Computed values

Calculations on Cd2SSe (P4/mmm) (started as Pmm2) with TPSS yield an E_f of -0.5 eV per atom.

Experimentally, ZnCu (Pm-3m) has a formation enthalpy of -24.1 kJ/mol (ordered). Calculations on β′-ZnCu with r2SCAN meta-GGA yield an E_f of -0.1 eV per atom.

Calculations on trigonal AlGaInP3 (No. 156) with DFT (PBEsol) yield an E_f of -0.4 eV per atom.

Calculations on orthorhombic CrV2N3 (No. 71) with DFT-LDA (remark: doubtful: it includes the strain energy of another functional's geometry) yield an E_f of -1.4 eV per atom.

With DFT (PBEsol), we obtain for LaPb2NbO6 (Amm2) (remark: doubtful: it includes the strain energy of another functional's geometry) an E_f of -2.2 eV per atom.

Calculations on tetragonal Sc2BiLaO6 (No. 121) with DFT (PBE) yield an E_f of -2.9 eV per atom.

With DFT (PBEsol), we obtain for trigonal Ti2HfCN2 (No. 156) an E_f of -1.6 eV per atom.

Calculations on NiIn2O4 (C2) with PBE+U yield an E_f of -1.7 eV per atom.

Calculations on MnFe4Pt2Ni3 (Pm) with vdW-DF-cx (remark: doubtful: it includes the strain energy of another functional's geometry) yield an E_f of -0.1 eV per atom.

With r2SCAN+rVV10, we obtain for trigonal ReMo3S7Te (No. 156) (remark: doubtful: it includes the strain energy of another functional's geometry) an E_f of -0.8 eV per atom.

With PW91, we obtain for Li2Ag (R3m) an E_f of -0.1 eV per atom.

Calculations on hexagonal ordered Na0.5Li0.5Se (No. 187) with DFT-LDA yield an E_f of -0.8 eV per atom.

With PBE+D3(BJ), we obtain for In2GaSbAs2 (P3m1) an E_f of -0.2 eV per atom.

With DFT (PBE), we obtain for orthorhombic ordered RuCl0.5Br2.5 (No. 38) (remark: doubtful: it includes the strain energy of another functional's geometry) an E_f of -0.4 eV per atom.

Calculations on Pb2ZrHfO6 (P4/mmm) with SevenNet-l3i5 (machine-learned potential) yield an E_f of -2.5 eV per atom.

Calculations on KMgSb (P4/nmm) with r2SCAN meta-GGA yield an E_f of -0.7 eV per atom.